DFT results

When MgLaBaSbO$_6$ (F$\bar{4}$3m) is calculated with r²SCAN, the E$_{hull}$ is 50 meV atom⁻¹, the cohesive energy (E$_{coh}$) is 5.53 eV/atom, the density is 6.63 g/cm^3 and the E$_{form}$ (SOC) is -2.794 eV/atom. When Al$_3$Cu$_2$MnTi$_3$ (P$\bar{6}$2m) is calculated with r²SCAN, the Im ε$_{inter}$ at ħω = 3 eV is 15 and the Im ε$_{inter}$ at ħω = 5 eV is 12. When SnV4O12 (C2) is calculated with r²SCAN, the average net Bader charge per Sn atom is 2.68 e, the average net Bader charge per V atom is 2.30 e and the average net Bader charge per O atom is -0.99 e. We ran r²SCAN on Rh$_3$Ta$_4$ (P6/mmm) and found that its mean Bader basin volume V$_{Bader}$ of Ta is 15.7 Å³ and its mean Bader basin volume V$_{Bader}$ of Rh is 16.8 Å³. When Pb$_3$Si$_2$B$_6$O$_{16}$ (P$\bar{1}$) is calculated with r²SCAN, the average net Bader charge per Pb atom is 1.53 e, the average net Bader charge per Si atom is 3.33 e, the average net Bader charge per B atom is 2.44 e and the average net Bader charge per O atom is -1.62 e. We ran r²SCAN on In$_2$Cs$_2$As$_2$O$_7$ (Imm2) and found that its energy separation between the two highest valence bands is 0.07 eV. We ran r2SCAN+rVV10 on CsIr2Sb2 (I4/mmm) and found that its formation energy per atom is -0.37 eV/atom. When SnTl$_2$TeSe (P2$_1$/m) is calculated with r2SCAN+rVV10, the onset of interband transitions is 0.56 eV, the solar absorptance of an opaque sample is 58 %, the luminous transmittance of a 10 nm thick film is 23 %, the width of the energy range where the principal components of Re ε differ in sign is 0.00 eV and the mean imaginary part of the interband dielectric function from 800 to 2500 nm is 2.1.